Calculated properties

r2SCAN for the defects, against the other code's G0W0 band edges run on cassiterite (tin dioxide) finished: p-type Fermi-level pinning energy relative to the G₀W₀ valence band maximum = 1.01 eV, n-type Fermi-level limit below the G₀W₀ conduction band edge = -2.48 eV
r2SCAN for the defects, against the other code's G0W0 band edges run on Zn2AlO2N [Cmc21] finished: p-type Fermi-level pinning energy relative to the G₀W₀ valence band maximum = 2.51 eV, n-type Fermi-level limit below the G₀W₀ conduction band edge = 0.29 eV